Ag2O (110) with a MgSiN2 (100) overlayer by r2SCAN+rVV10 -> W_sep 2.01 J m⁻², minimum distance across the interface d_min 1.72 Å, interfacial dipole 1.18 eV
DyH2 (111) with a LuS (100) overlayer by r2SCAN+rVV10 -> W_sep 0.916 J m⁻², minimum distance across the interface d_min 2.20 Å, contact potential difference Φ(LuS) − Φ(DyH2) -0.479 eV
double-layer ThTe3 by r2SCAN+rVV10 (remark: this method failed a lab check: work of separation) -> work of separation W_sep 0.290 J m⁻²
BaAgSb (10-12) with a Nb2Se (100) overlayer by r2SCAN+rVV10 (remark: this method failed a lab check: work of separation) -> W_sep 1.20 J m⁻²
I4/m Nb21S8(100) on Fm-3m ZrN(100) by r2SCAN+rVV10 -> W_sep 2.91 J m⁻², minimum distance across the interface d_min 2.23 Å, contact potential difference Φ(Nb21S8) − Φ(ZrN) 1.80 eV
Nb2Se9 (001) with an Ag (100) overlayer by r2SCAN+rVV10 (remark: this method failed a lab check: work of separation) -> W_sep 0.939 J m⁻²
Pnnm Pd2B(101) on P6222 NbGe2(0001) by r2SCAN+rVV10 -> W_sep 2.69 J m⁻², minimum distance across the interface d_min 2.36 Å, contact potential difference Φ(Pd2B) − Φ(NbGe2) 0.723 eV
CuSbS2 (001) with a GeSe (100) overlayer, fit 2 by r2SCAN+rVV10 -> W_sep 0.370 J m⁻², minimum distance across the interface d_min 2.42 Å, interfacial dipole -0.237 eV
Cu3Ge (001) with a Hf2S (10-12) overlayer by r2SCAN+rVV10 -> W_sep 3.13 J m⁻², minimum distance across the interface d_min 2.50 Å, contact potential difference Φ(Hf2S) − Φ(Cu3Ge) -0.723 eV
MoSe2 (0001) with a ThS2 (001) overlayer by r2SCAN+rVV10 -> W_sep 0.383 J m⁻², minimum distance across the interface d_min 3.21 Å, interfacial dipole 0.802 eV
Im-3m Li(110) on P21/m TaSe3(001) by r2SCAN+rVV10 -> W_sep 1.83 J m⁻², minimum distance across the interface d_min 2.46 Å, contact potential difference Φ(Li) − Φ(TaSe3) -2.37 eV
MgO (100) with a KH (100) overlayer by r2SCAN+rVV10 -> W_sep 0.273 J m⁻², minimum distance across the interface d_min 2.30 Å, interfacial dipole -0.837 eV
CuAl2 (110) with a V2AlC (0001) overlayer by r2SCAN+rVV10 -> W_sep 4.71 J m⁻², minimum distance across the interface d_min 2.62 Å, contact potential difference Φ(V2AlC) − Φ(CuAl2) 0.523 eV
CaB2O4 (101) with a LaBi (100) overlayer by r2SCAN+rVV10 (remark: this method failed a lab check: work of separation) -> W_sep 0.597 J m⁻²
SrCuAs (11-20) with an Er (10-10) overlayer, fit 3 by r2SCAN+rVV10 (remark: this method failed a lab check: work of separation) -> W_sep 1.78 J m⁻²
Si (100) with a Bi2Al4O9 (010) overlayer, fit 2 by r2SCAN+rVV10 -> W_sep 1.31 J m⁻², minimum distance across the interface d_min 1.62 Å, interfacial dipole -1.45 eV
Al2O3 (01−12) (corundum type)–Pt (001) interface by r2SCAN+rVV10 (remark: this method failed a lab check: a work of adhesion's change between two substrates) -> W_sep 1.47 J m⁻², min(W_sep, 2γ_metal) 1.47 J m⁻², wetting angle θ 114 degrees [lab value: Pt on Al2O3: work of adhesion = 1.817 J/m² (solid metal, grain boundary groove)]
MgH2 (110) with a MoO3 (100) overlayer by r2SCAN+rVV10 -> W_sep 0.222 J m⁻², minimum distance across the interface d_min 2.16 Å, interfacial dipole 0.0118 eV
LaCuO2 (01-12) with a NiB (110) overlayer by r2SCAN+rVV10 (remark: this method failed a lab check: work of separation) -> W_sep 1.74 J m⁻²
tetragonal BaTiO3 (110) with a LaSeF (10-12) overlayer, fit 2 by r2SCAN+rVV10 -> W_sep 1.44 J m⁻², minimum distance across the interface d_min 2.23 Å, interfacial dipole 0.294 eV
SrS (100) with an Ag (100) overlayer by r2SCAN+rVV10 (remark: this method failed a lab check: work of separation) -> W_sep 0.757 J m⁻²
anti-rutile-structured Ti2N (111)–Li (110) interface by r2SCAN+rVV10 -> W_sep 1.66 J m⁻², min(W_sep, 2γ_metal) 1.10 J m⁻², wetting angle θ 0 degrees, interfacial distance 2.09 Å
FePt (001) with a SrMg (100) overlayer by r2SCAN+rVV10 -> W_sep 3.42 J m⁻², minimum distance across the interface d_min 2.52 Å, contact potential difference Φ(SrMg) − Φ(FePt) -1.70 eV
Sb2Te (0001) with a Mo (110) overlayer, fit 2 by r2SCAN+rVV10 -> W_sep 1.79 J m⁻², minimum distance across the interface d_min 2.68 Å, contact potential difference Φ(Mo) − Φ(Sb2Te) 0.363 eV